Computed values

## Zr3MoPd2Si3 [Amm2]
DFT (r2SCAN) results
remark: doubtful
electrical resistivity at 300 K: 105 micro-ohm cm

## SrPd7 [Fm-3m]
DFT (PBEsol) results
electrical resistivity at 300 K: 20 micro-ohm cm

## ordered TaAs0.5P0.5 [Pmc2_1], at the lattice parameters of Mo2AsP
DFT (r2SCAN) results
electrical resistivity at 300 K: 39 micro-ohm cm

## Sc2SbTe [P-6m2], at the lattice parameters of Sc2SbSe
DFT (r2SCAN) results
electrical resistivity at 300 K: 18 micro-ohm cm

## BaSr2Mg [Fm-3m]
DFT (PBEsol) results
remark: doubtful: two programs disagree under PBEsol
electrical resistivity at 300 K: 67 micro-ohm cm

## Zr3Au [P4/mmm]
DFT (PBEsol) results
electrical resistivity at 300 K: 39 micro-ohm cm

## V3B2 [P4/mbm]
DFT (r2SCAN) results
electrical resistivity at 300 K: 10 micro-ohm cm
experiment: resistivity = 19 μΩ cm

## Rh3Mg2In [P4/mmm]
DFT (PBEsol) results
electrical resistivity at 300 K: 5 micro-ohm cm